When a single silicon impurity atom in TiW (#227) is calculated with r2SCAN (remark: it replaces W), the E_sol at the solubility limit is 1.19 eV and the volume change is -3.2 Å³ per solute atom.
We ran r2SCAN on a single manganese impurity atom in SrAg4Sb2 (#166) (remark: it replaces Ag) and found that its E_sol at the solubility limit is 0.59 eV, its volume change is -1.8 Å³ per solute atom and its impurity magnetic moment is 4.3 Bohr magnetons.
When a single tin impurity atom in YbPdIn2 (#63) is calculated with r2SCAN (remark: it replaces In), the E_sol at the solubility limit is -0.02 eV and the volume change is 0.2 Å³ per solute atom.
When a single platinum impurity atom in perovskite SrIrO3 (#62) is calculated with r2SCAN (remark: it replaces Ir), the E_sol at the solubility limit is 0.65 eV and the volume change is 1.6 Å³ per solute atom.